Zr-Ir-Cu compound Zr₄IrCu (P4/mmm) by DFT (r2SCAN) → magnetic moment at the Ir site 0.07 Bohr magnetons
RhPt2Cu5 (I4/mmm) by DFT (r2SCAN) → density of states at the Fermi level with spin-orbit coupling 0.78 per eV per atom, cohesive energy Ec including the spin-orbit interaction 4.45 eV atom⁻¹